First-principles data

[linear response in r2SCAN] Sr₂Ni₂Cu (P3̄m1), spin-orbit: if heavy: electron-phonon mass enhancement parameter λ at the r2SCAN level, after any spin-orbit coupling correction = 0.15
[DD-r2SCANH with spin-orbit coupling] gallium(II) oxide (Pnnm): excess of the smallest direct bandgap over the fundamental bandgap at the DD-r2SCANH level = 0.01 eV
[r2SCAN+U] divanadium pentoxide (C2/m): heat of formation = -2.26 eV atom⁻¹ [experimental value: V2O5 (Pmmn): formation enthalpy = -370.6 kcal/mol (298.15 K)]
[r²SCAN] RbMnN₂ (Fd3̄m): mean atomic volume = 15.7 Å³ per atom
[Boltzmann equation in the hybrid HSE06+D3] zinc-blende GaP (F-43m), temperature: 300: HSE06-BTE ⟨κl⟩ at 300 K = 127.25 W/mK, lattice thermal conductivity along the least conductive direction at 300 K (BTE, HSE06) = 127.25 W/mK, κL anisotropy (max/min) at 300 K from the HSE06 phonon BTE = 1.00, mean frequency-normalised phonon linewidth at 300 K from HSE06 Boltzmann transport = 0.30 %, HSE06 BTE fraction of phonon thermal conductivity arising from intermode tunneling at 300 K = 0.00 % [experimental value: thermal conductivity = 110 W/(m K) (300 K)]
[HSE] Ag2GeTe3 (Cmc21): calculated min. direct gap = 0.72 eV
[r2SCAN+rVV10] ScIn₂S₄ (P1): heat of formation = -1.23 eV atom⁻¹
[r2SCAN+U] LaCr₃O₆ (Pnma): magnetic moment per atom = 0.00 μB/atom